r2SCAN+rVV10 gives isolated Nb atom on a suspended pristine 1H-WSe2 monolayer (remark: not checked against measurements; assumes that the spin changes freely; a lower state that displaces an atom of the sheet isn't counted) an activation energy for penetration of the sheet from its lowest-energy site of 1.30 eV.
r2SCAN+rVV10 predicts that single Ta atom on suspended single-layer GaS with one V_S in the top face (remark: not checked against measurements; the top is a crossing of two electronic states; assumes that the spin changes freely) has an activation energy for penetration of the sheet from its lowest-energy site of 4.04 eV.
RPBE on r2SCAN+rVV10 geometries predicts that a lone cobalt (Co) atom on free-standing pristine monolayer 1H-WSe2, lattice stretched 4% in both in-plane directions (remark: not checked against measurements) has an activation energy for penetration of the sheet from its lowest-energy site of 0.90 eV.
RPBE on r2SCAN+rVV10 geometries predicts that single Rh atom on S-deficient freestanding monolayer 1T-TiS2, with a closest pair of S atoms removed from the top and bottom surfaces (remark: not checked against measurements; the empty opening is metastable; assumes that the spin changes freely) has an activation energy for penetration of the sheet from its lowest-energy site of 0.70 eV.